DFT results

1. isolated neutral P–Mo diatomic system, lowest electronic state found, classical scattering by the repulsive part of the potential, P striking Mo at rest, by laboratory energy: scalar-relativistic r²SCAN (remark: not checked against measurements) cross-section for nuclear stopping at an energy of 132 eV 186 eV Å², cross-section for nuclear stopping at an energy of 397 eV 339 eV Å², cross-section for nuclear stopping at an energy of 1323 eV 557 eV Å², cross-section for nuclear stopping at an energy of 3968 eV 802 eV Å²
2. an isolated pair of neutral Ar and Lu atoms, lowest electronic state found, classical scattering by the repulsive part of the potential, Ar striking Lu at rest, by laboratory energy: scalar-relativistic r²SCAN (remark: not checked against measurements) cross-section for nuclear stopping at an energy of 123 eV 160 eV Å², cross-section for nuclear stopping at an energy of 368 eV 287 eV Å², cross-section for nuclear stopping at an energy of 1228 eV 506 eV Å², cross-section for nuclear stopping at an energy of 3685 eV 788 eV Å²